Compound  Functional  Remark  Γ_edge per path for hops along the step foot at 25 °C [s⁻¹]  Γ_edge per path for hops along the step foot at 100 °C [s⁻¹]  Γ_edge per path for hops along the step foot at 250 °C [s⁻¹]  Γ_edge per path for hops along the step foot at 400 °C [s⁻¹]
single Rh adatom at a B-type step on Rh(111) with In in every other edge site  transition-state theory on PBEsol  the same calculation in r2SCAN+rVV10 missed its lab check on barriers; the adatom is metastable, as it's lower once it enters or rearranges the surface; the added element's arrangement is assumed  1.4  390  240000  8.6e+06